Computed values

formula & system & theory & remark & result \\
\hline
gaseous SiClI2 & name: chlorodiiodosilyl radical & binary-encounter-Bethe (BEB) theory on Hartree-Fock orbitals with an ωB97M-V threshold & this method missed its lab check & maximum total electron ionization cross section σ$_{max}$ 16.1 Å² \\
gaseous SiFI & name: fluoroiodosilylene & binary-encounter-Bethe (BEB) theory on G0W0 levels//ωB97X-D3(BJ) & this method missed its lab check & maximum total electron ionization cross section σ$_{max}$ 9.67 Å² \\
gaseous SiMe3(OPh) & name: trimethyl(phenoxy)silane & binary-encounter-Bethe (BEB) theory on Hartree-Fock orbitals with an ωB97M-V threshold & this method missed its lab check & maximum total electron ionization cross section σ$_{max}$ 24.9 Å² \\
gaseous AlF3(thf) & name: trifluoro(tetrahydrofuran)aluminium & binary-encounter-Bethe (BEB) theory on G0W0 levels//ωB97X-D3(BJ) & this method missed its lab check & maximum total electron ionization cross section σ$_{max}$ 16.9 Å² \\
gaseous ZrCl2Br2 & name: dibromodichlorozirconium & binary-encounter-Bethe (BEB) theory on G0W0 levels//ωB97X-D3(BJ) & not checked against measurements & maximum total electron ionization cross section σ$_{max}$ 19.1 Å²; electron energy at the ionization cross section maximum 66 eV \\
gaseous SiMe2(tBu) & name: (tert-butyl)dimethylsilicon & binary-encounter-Bethe (BEB) theory on Hartree-Fock orbitals with an ωB97M-V threshold & this method missed its lab check & maximum total electron ionization cross section σ$_{max}$ 20.1 Å² \\
gaseous SbCl3(thf) & name: trichloro(tetrahydrofuran)antimony & binary-encounter-Bethe (BEB) theory on Hartree-Fock orbitals with an ωB97M-V threshold & this method missed its lab check & maximum total electron ionization cross section σ$_{max}$ 23.9 Å² \\
gaseous AlMe3(py) & name: trimethyl(pyridine)aluminium & binary-encounter-Bethe (BEB) theory on G0W0 levels//ωB97X-D3(BJ) & this method missed its lab check & maximum total electron ionization cross section σ$_{max}$ 26.8 Å² \\